Computed values

Ga migration in bulk Rh by PBEsol (remark: the same calculation in r2SCAN missed its lab check) -> excess energy of Ga on a substitutional site over the most favorable Ga configuration there 0.00 eV, energy of the Ga_Rh–V_Rh pair relative to the most stable Ga state there 1.93 eV